Simulation summary

With rev-vdW-DF2, we obtain for CH3CH2CHC(ads) → CH3CHCHC(ads) + H(ads) on the Ru(10-11) surface (remark: not checked against measurements) a reaction energy relative to isolated adsorbed species, without coadsorbate interactions of -0.50 eV.
Calculations on the reaction O-H* + Ru(tmm)(CO)3 → O-Ru(CO)3(tmm·H)* (Ru(tmm)(CO)3 = tricarbonyl(trimethylenemethane)ruthenium) at a full inhibitor layer of butyl(dimethylamino)dimethylsilane (bound by SiMe2(nBu)(NMe2) + H* → SiC6H15* + C2H7N; 2.1 per nm²) on amorphous SiO2 with 4.1 OH per nm² (1.45 nm² cell) with r²SCAN+rVV10 (remark: not checked against measurements; one patch of a glass that a learned potential made; the slab has a lower form) yield a reaction energy to the adsorbed products, relative to the separated reactants of 0.16 eV.
With r²SCAN+rVV10//rev-vdW-DF2, we obtain for H loss from adsorbed CH2CH to give CH2C* and H* on β-Mo2N(001) with Mo/N termination (remark: not checked against measurements) a reaction energy relative to isolated adsorbed species, without coadsorbate interactions of -0.56 eV.
Calculations on the elementary step Si3H8* + * → SiH3SiHSiH3* + H* on C54-TiSi2(111) with Si termination with optB88-vdW//rev-vdW-DF2 (remark: not checked against measurements) yield a reaction energy relative to isolated adsorbed species, without coadsorbate interactions of -0.44 eV.
With rev-vdW-DF2, we obtain for the surface reaction CH3CO_ads → CH3_ads + CO_ads over Mo(111) (remark: not checked against measurements) a reaction energy relative to isolated adsorbed species, without coadsorbate interactions of -0.37 eV.
Calculations on RuCl4* → RuCl3* + Cl* on the Al-terminated RuAl(100) surface with rev-vdW-DF2 (remark: this method puts whole depositions too far uphill; a bond is so stretched that an adsorbate may be little more than its pieces) yield a reaction energy relative to isolated adsorbed species, without coadsorbate interactions of -0.22 eV.
Calculations on the formation of SiH3* and iPr-amd* from SiH3N(C(CH3)(NCH(CH3)2))(CH(CH3)2)* on the NiSi(111) surface terminated by Ni and Si atoms (iPr-amd: N,N'-diisopropylacetamidinate) with RPBE//rev-vdW-DF2 (remark: not checked against measurements) yield a reaction energy relative to isolated adsorbed species, without coadsorbate interactions of -1.39 eV.
Calculations on the reaction H* + H* → H2(g) (recombinative desorption) at two neighbouring rebonded atoms at a step's foot (Si-H and Si-H) on otherwise Cl-saturated Si(001)(2×1) containing rebonded SB steps (4.73 nm² cell) with rev-vdW-DF2//r²SCAN+rVV10 (remark: not checked against measurements) yield a reaction energy with products at infinite separation of 2.28 eV, a reaction energy to the adsorbed products, before desorption of 2.19 eV and an energy of desorption of the gaseous product of 0.09 eV.
With r²SCAN+rVV10, we obtain for the reaction MoCl5 → MoCl4* + Cl* at a full inhibitor layer of diethyl sulfide (bound by Et2S → C2H5S* + C2H5*; 2.7 per nm²), less one molecule per cell, on bare W(110) (1.48 nm² cell) (remark: not checked against measurements; the inhibitors move aside, over an unknown barrier) a reaction energy to the adsorbed products, relative to the separated reactants of -5.61 eV.
With HSE06-D3(BJ)//r²SCAN+rVV10, we obtain for the reaction O-AlMe2* + O3 → O-AlMe(CH2-OOOH)* (oxidant's insertion; following O-H* + AlMe3 → O-AlMe2* + CH4; the grafted Al is bonded to one O and one OH of the surface) on (0001)-oriented α-Al2O3 with a hydroxylated surface, 15.3 bridge-bonded OH per nm² (1.37 nm² cell) (remark: not checked against measurements; other bonds change too) an E(product) − E(separated reactants) of -2.37 eV.
With optB88-vdW//rev-vdW-DF2, we obtain for Cl atom transfer from adsorbed SiCl2 to the Si-terminated (112) surface of tetragonal MoSi2, leaving SiCl* (remark: not checked against measurements; the surface itself rearranges) a reaction energy relative to isolated adsorbed species, without coadsorbate interactions of -0.18 eV.
Calculations on the etch step (*Ge)2(*GeF)SiF + F2(g) → (*Ge)2SiF2 + *GeF2 (F2 breaking the Si-Ge dimer bond) on Si0.5Ge0.5(100) (2×1) reconstruction with one F on each atom of the dimers (at a site where one Si atom starts bonded to F at 1.59, Ge at 2.38, Ge at 2.39, Ge at 2.46 Å, 1.22 nm² cell) with HSE06-D3(BJ)//r²SCAN+rVV10 (remark: not checked against measurements; one random arrangement of the alloy) yield an energy of the product relative to the separated reactants of -7.41 eV.
Calculations on the reaction Al-O + H2O → Al-OH + H-O of one molecule with one Al-O bond in Al3O3N in non-crystalline form (mean over 3 typical bonds) with PBE0-D3(BJ) on r²SCAN+rVV10 geometries (remark: the same calculation in r2SCAN+rVV10 missed its lab check on reaction energies; a learned potential made the glass; the search is unsure in glasses with a metal; many such bonds gave no path; at some sites the attacked bond doesn't fully break; at some sites it includes a lasting rearrangement of the glass) yield a reaction energy relative to the gas-phase molecule and the pristine glass (negative = exothermic) of 0.77 eV.
Calculations on the reaction O-H* + AsH3 → O-AsH2* + H2 on a-HfO2 with a surface OH coverage of 6.7 per nm² (1.19 nm² cell) with r²SCAN+rVV10 (remark: not checked against measurements; one patch of a glass that a learned potential made) yield a reaction energy to the adsorbed products, relative to the separated reactants of 0.30 eV, a reaction energy to the fully separated products, referenced to the separated reactants of 0.41 eV and an energy required to desorb the gaseous product of 0.11 eV.
Calculations on the reaction BuSH → SH* + C4H9* (BuSH = butanethiol) on bare (111) face of copper (0.88 nm² cell) with RPBE//r²SCAN+rVV10 (remark: not checked against measurements) yield a ΔE_rxn (separated reactants → adsorbed products, surface annealed) of 0.67 eV.
Calculations on the decomposition of *CNH to *NH and *C on C-modified Rh(111) (C adatom coverage 4.0 nm⁻²) (1.01 nm² cell) with rev-vdW-DF2 (remark: not checked against measurements; the layer rearranges into a higher form than its reference, and a lower one may exist) yield a reaction energy relative to isolated adsorbed species, without coadsorbate interactions of 0.35 eV.
With r²SCAN+rVV10//rev-vdW-DF2, we obtain for the surface reaction CH3CH(CH)NC(CH3)NCH(CH3)CH3_ads → CH3CH(CH3)NC(CH3)N_ads + CH3CHCH_ads at the Al/Co-terminated (110) surface of CoAl (remark: not checked against measurements; the program warned about an electronic state; the slab's lower magnetic state isn't used) a reaction energy relative to isolated adsorbed species, without coadsorbate interactions of -0.53 eV.
Calculations on the reaction BH2* → BH* + H* (decomposition of an adsorbed fragment; the group's H moves to a surface Ge atom that is two bonds from its site, and its B atom bonds to a surface Sn atom that is bonded to its site) at the two atoms of one dimer (Ge-BH2 and Sn-H) on otherwise clean Ge(001)-2×1 (2.56 nm² cell) with RPBE//r²SCAN+rVV10 (remark: not checked against measurements; the surface rearranged as it relaxed) yield a reaction energy of 0.99 eV and a reaction energy for forming the product at the most favourable site found of 0.25 eV.
With HSE06-D3(BJ)//r²SCAN+rVV10, we obtain for the reaction C6H6N* + H* → aniline at a full inhibitor layer of aniline (bound by aniline + OH* → C6H6N* + H2O; 4.2 per nm²) on OH-covered Cu2O(100) (5.6 bridging OH per nm²), a model for native Cu oxide (1.43 nm² cell) (remark: r2SCAN+rVV10 missed its lab check on layers' densities and losses) an energy change of reaction, with the products still adsorbed of 2.01 eV, a reaction energy with products at infinite separation of 4.08 eV and an energy required to desorb the gaseous product of 2.07 eV.
Calculations on the reaction BuCHCH2 → C6H11* + H* (by C-H scission, on the surface's metal atoms; BuCHCH2 = 1-hexene) on clean TiN(100) (1.16 nm² cell) with r²SCAN+rVV10 (remark: not checked against measurements) yield a reaction energy to the adsorbed products, relative to the separated reactants of -0.49 eV.
Calculations on the reaction Ni(tmeda)Cl* + AlH(CH3)2Cl* → Ni(tmeda)(CH3)Cl* + AlH(CH3)Cl* on Al/Ni-terminated NiAl(110) (tmeda: tetramethylethylenediamine) with r²SCAN+rVV10//rev-vdW-DF2 (remark: this method puts whole depositions too far uphill; a bond is so stretched that an adsorbate may be little more than its pieces) yield a reaction energy relative to isolated adsorbed species, without coadsorbate interactions of -0.12 eV.
With rev-vdW-DF2, we obtain for CH2NH* → CH2N* + H* on Al/Sc-terminated Al3Sc(111) (remark: not checked against measurements) a reaction energy relative to isolated adsorbed species, without coadsorbate interactions of 0.06 eV.
With rev-vdW-DF2 on r²SCAN+rVV10 geometries, we obtain for the reaction Si-O + H2 → Si-H + H-O of one molecule with one Si-O bond in low-k organosilicate glass (SiCOH) with a 2:3 CH3:Si ratio (Si27C18O45H54 supercell) (at one 1.63 Å bond picked for a low transition state, with the attacked Si bonded to 3 O and 1 C, and the leaving O to 2 Si at an angle of 134° to the bond) (remark: the same calculation in r2SCAN+rVV10 missed its lab check on reaction energies; the glass is a bond-switching model) a reaction energy relative to the gas-phase molecule and the pristine glass (negative = exothermic) of 1.21 eV.
Calculations on the reaction Al(Me-amd)I2* → Al(Me-amd)I* + I* on Al-terminated θ-CuAl2(001) (Me-amd: N,N'-dimethylacetamidinate) with optB88-vdW//rev-vdW-DF2 (remark: this method puts whole depositions too far uphill) yield a reaction energy relative to isolated adsorbed species, without coadsorbate interactions of -0.17 eV.
Calculations on the reaction [C4H9S]* + Ti(NMe2)4 → NMe2* + [C4H9S]Ti(NMe2)3 (Ti(NMe2)4 = tetrakis(dimethylamido)titanium) at a full inhibitor layer of butanethiol (bound by BuSH + OH* → C4H9S* + H2O; 2.7 per nm²) on amorphous TiO2 with 4.1 OH per nm² (1.46 nm² cell) with rev-vdW-DF2//r²SCAN+rVV10 (remark: not checked against measurements; in the adsorbed product the ligand only bridges to the surface; one patch of a glass that a learned potential made) yield a reaction energy to the adsorbed products, relative to the separated reactants of -1.25 eV.
With r²SCAN+rVV10, we obtain for the reaction NH2* + HCOOH → O2CH* + NH3 on amorphous Si3N4 film surface with NH2 and NH site densities of 4.3 and 4.3 nm⁻², respectively (1.16 nm² cell) (remark: not checked against measurements; its edge-sharing tetrahedra may be unusually reactive; one patch of a glass that a learned potential made; the slab has a lower form) a reaction energy to the adsorbed products, relative to the separated reactants of -0.76 eV, a reaction energy to the fully separated products, referenced to the separated reactants of -0.45 eV, a net reaction energy with reactants and products at infinite separation and the surface annealed of -0.59 eV and an energy required to desorb the gaseous product of 0.31 eV.
Calculations on Al(N(CH3)2)2F* decomposition to Al(N(CH3)2)2* + F* on the Al termination of Al3Ti(110) with optB88-vdW//rev-vdW-DF2 (remark: this method puts whole depositions too far uphill) yield a reaction energy relative to isolated adsorbed species, without coadsorbate interactions of 0.50 eV.
With r²SCAN+rVV10//rev-vdW-DF2, we obtain for the reaction Rh(CH3)(CO)2* → Rh(CO)2* + CH3* on Al/Rh-terminated RhAl(110) (remark: this method puts whole depositions too far uphill) a reaction energy relative to isolated adsorbed species, without coadsorbate interactions of -0.52 eV.
Calculations on SiFI3* → SiI3* + F* on the Si-terminated NbSi2(10-12) surface with r²SCAN+rVV10//rev-vdW-DF2 (remark: not checked against measurements) yield a reaction energy relative to isolated adsorbed species, without coadsorbate interactions of -0.90 eV.
With r²SCAN+rVV10//rev-vdW-DF2, we obtain for the surface reaction AlH(CH3)F_ads → AlHF_ads + CH3_ads on Al3Ta(110), Al termination (remark: this method puts whole depositions too far uphill) a reaction energy relative to isolated adsorbed species, without coadsorbate interactions of 0.92 eV.
With rev-vdW-DF2 on r²SCAN+rVV10 geometries, we obtain for the reaction Si-C + HF → Si-F + H-C of one molecule with one Si-C bond in carbon-bridged OSG (SiCOH) with bridging CH2:O = 1:3 (model Si32C16O48H32) (lowest found in a search over such bonds) (remark: the same calculation in r2SCAN+rVV10 missed its lab check on reaction energies; the glass is a bond-switching model) a reaction energy relative to the gas-phase molecule and the pristine glass (negative = exothermic) of -1.53 eV.
Calculations on the reaction O-H* + Ru(EtCp)2 → O-Ru(EtCp)* + EtCpH (Ru(EtCp)2 = bis(ethylcyclopentadienyl)ruthenium) on wurtzite CoO(0001) with 5.7 bridging OH per nm² (a model of cobalt's native oxide) (1.40 nm² cell) with rev-vdW-DF2//r²SCAN+rVV10 (remark: not checked against measurements; this method nearly closes the oxide's gap) yield a reaction energy to the adsorbed products, relative to the separated reactants of 0.21 eV, a reaction energy to the fully separated products, referenced to the separated reactants of 0.97 eV and an energy required to desorb the gaseous product of 0.76 eV.